optB88-vdW run on trigonal C1 Hf1 Te1 Zr1 (P-3m1), neutral point defect Te_Hf, 32-atom cell, from the pure elements (remark: doubtful: it includes the strain energy of another functional's geometry) finished: ΔEf = 6.2 eV
HSE06 run on orthorhombic Cd1 Hg1 Mg1 S3 (Imm2), (010)-oriented surface, 10.3 Å film finished: theoretical E_gap = 2.4 eV
PET-OMat-S+D3(BJ) (machine-learned potential) run on orthorhombic Br12 Ca2 Hf1 Th1 (Pmm2), neutral point defect V_Br (site 8 of 8), 32-atom cell, from the pure elements finished: ΔEf = 2.8 eV
r²SCAN+SOC run on trigonal ordered PtSe1.2Te0.8 (P-3m1), point defect Nb_Pt (next to 3 Se and 3 Te), 1 in 20 (remark: doubtful: it includes the strain energy of another functional's geometry) finished: substitution energy = -0.2 eV